Crystal  Symmetry  Case  Functional  Remark  Result
tetragonal B<sub>2</sub>CSe  I-42d  lattice fixed to that of B<sub>2</sub>CS  DFT-r2SCAN  doubtful  average high-frequency dielectric constant 8.130; direction-averaged n(0) 2.851
monoclinic YLuGe<sub>2</sub>O<sub>7</sub>  C2  -  DFT (LDA)  doubtful: the cells may differ in a second way, such as a distortion that only some of them made, so their differences needn't come from the stated change  average high-frequency dielectric constant 3.545
orthorhombic Li<sub>2</sub>MgBr<sub>2</sub>Cl<sub>2</sub>  Cmmm  -  DFT-PBEsol  -  average high-frequency dielectric constant 3.244; direction-averaged n(0) 1.801
triclinic GaPOSeS<sub>2</sub>  P1  -  DFT-PBEsol  -  average high-frequency dielectric constant 5.414; direction-averaged n(0) 2.327
triclinic B<sub>5</sub>P<sub>2</sub>AsBiSb  P1  -  DFT-r2SCAN  -  average high-frequency dielectric constant 11.02; direction-averaged n(0) 3.320
orthorhombic BeHgZnS<sub>3</sub>  Imm2  ε<sub>biax</sub> = +1.5% in the (100) plane, all other strains zero  DFT-PBEsol  doubtful  average high-frequency dielectric constant 7.114; direction-averaged n(0) 2.667
monoclinic ordered NaInSe<sub>0.5</sub>Te<sub>1.5</sub>  C2  -  DFT-PBEsol  doubtful  average high-frequency dielectric constant 6.267; direction-averaged n(0) 2.503
chalcopyrite silver aluminum telluride  -  biaxial ε<sub>∥</sub> = +0.8%, (110) plane  DFT-PBEsol  doubtful  average high-frequency dielectric constant 9.153; direction-averaged n(0) 3.026
cubic perovskite cesium magnesium chloride  Pm-3m  -  DFT-r2SCAN  -  average high-frequency dielectric constant 2.858; direction-averaged n(0) 1.690; signed birefringence (n<sub>ε</sub> − n<sub>ω</sub>) 0.000
monoclinic La<sub>2</sub>Ti<sub>2</sub>GeO<sub>9</sub>  C2/m  -  DFT-PBEsol  -  average high-frequency dielectric constant 5.114; direction-averaged n(0) 2.261
AgAl3As2Se2  P-4m2  -  DFT-PBEsol  doubtful  average high-frequency dielectric constant 8.385; average κ<sub>L</sub> at 300 K 2.977 W m⁻¹ K⁻¹; lattice thermal conductivity perpendicular to the c axis at 300 K 3.889 W m⁻¹ K⁻¹; κ<sub>L</sub>,c(300 K) 1.154 W m⁻¹ K⁻¹; average lattice thermal conductivity of the isotopically pure crystal at 300 K 2.997 W m⁻¹ K⁻¹; direction-averaged n(0) 2.896
orthorhombic MgGeAsP  I2<sub>1</sub>2<sub>1</sub>2<sub>1</sub>  -  DFT-PBEsol  doubtful  average high-frequency dielectric constant 10.87; direction-averaged n(0) 3.296
rhombohedral Na<sub>2</sub>PbHgCl<sub>6</sub>  R3  +0.75% uniaxial deformation along [1-100]  SOGGA  -  average high-frequency dielectric constant 3.863; direction-averaged n(0) 1.965
Bi2OS2  Ibam  +4.5% shear strain between [100] and [001]  DFT-r2SCAN  -  average high-frequency dielectric constant 10.51; direction-averaged n(0) 3.242
monoclinic Cs<sub>2</sub>SrZn<sub>2</sub>S<sub>4</sub>  C2/m  -  DFT-PBEsol  -  average high-frequency dielectric constant 4.656; direction-averaged n(0) 2.158
tetragonal ordered BeS<sub>0.5</sub>Se<sub>0.5</sub>  I-42d  under 4 GPa pressure  PBEsol+D3(BJ)-ATM  -  average high-frequency dielectric constant 5.835; direction-averaged n(0) 2.416; signed birefringence (n<sub>ε</sub> − n<sub>ω</sub>) 0.001
MgHgZnTe3  Pmm2  -  DFT-PBEsol  doubtful  average high-frequency dielectric constant 9.417; average κ<sub>L</sub> at 300 K 1.695 W m⁻¹ K⁻¹; average lattice thermal conductivity of the isotopically pure crystal at 300 K 1.717 W m⁻¹ K⁻¹; direction-averaged n(0) 3.069
orthorhombic ordered Cs<sub>0.5</sub>Rb<sub>0.5</sub>K<sub>0.5</sub>Na<sub>0.5</sub>S  Pmm2  -  DFT-r2SCAN  -  average high-frequency dielectric constant 3.365; direction-averaged n(0) 1.834
orthorhombic calcium trisulfide (CaS<sub>3</sub>)  Aea2  biaxial ε<sub>∥</sub> = -0.75%, (001) plane  DFT-r2SCAN  doubtful  average high-frequency dielectric constant 5.546; direction-averaged n(0) 2.355
orthorhombic K<sub>2</sub>Li<sub>2</sub>SnTe<sub>4</sub>  C222  -  DFT-PBEsol  doubtful  average high-frequency dielectric constant 6.503; direction-averaged n(0) 2.550
RbK2Cu3AsP  R3m  -  DFT-r2SCAN  -  average high-frequency dielectric constant 6.765; direction-averaged n(0) 2.601
tetragonal ScKTe<sub>2</sub>  P-42<sub>1</sub>m  -  DFT-PBEsol  doubtful  average high-frequency dielectric constant 10.51; direction-averaged n(0) 3.241
monoclinic Sr<sub>2</sub>Bi<sub>2</sub>O<sub>2</sub>Te<sub>3</sub>  C2/m  -  r2SCAN+D4  -  average high-frequency dielectric constant 11.16; direction-averaged n(0) 3.341
tetragonal Rb<sub>2</sub>HfIBr<sub>5</sub>  I4mm  -  DFT (LDA)  -  average high-frequency dielectric constant 3.583; direction-averaged n(0) 1.893; signed birefringence (n<sub>ε</sub> − n<sub>ω</sub>) 0.038